{"compound": "rhombohedral HgPb₄SSe₄", "space_group": "R3m, #160", "method": "HSE06", "atomic volume [A^3/atom]": 36.3}
{"compound": "tetragonal cobalt platinum nickel silicide (CoPt₂Ni₃Si₆)", "space_group": "P4mm, #99", "system": "-1% uniaxial strain along [110]", "method": "r2SCAN", "atomic volume [A^3/atom]": 12.4}